First-principles data

Compound	Case	Functional	Remark	net charge of the most stable defect state at E_F − E_V = 0 in bixbyite In₂O₃ [e]
N-for-O substitution with H introduced near the bixbyite In₂O₃(001)/amorphous Al₂O₃ heterointerface	at a depth of 2.5 Å from interface 1 in bixbyite In₂O₃	TASK	one site in one model; shallow levels aren't counted; the passivant doesn't stay bonded at the defect; includes a wider rearrangement of the stack; a more oxidized form may be more stable; its depth differs with its charge	6